crystal & symmetry & system & method & heat of solution of Hf on Co's site [eV] & heat of solution of Hf on Co's site at saturation [eV] & change of volume by one atom of Hf on Co's site [Å³] \\
\hline
hcp cobalt & P6₃/mmc, #194 & isolated Hf solute atom & r²SCAN & 0.56 & 1.58 & 8.9 \\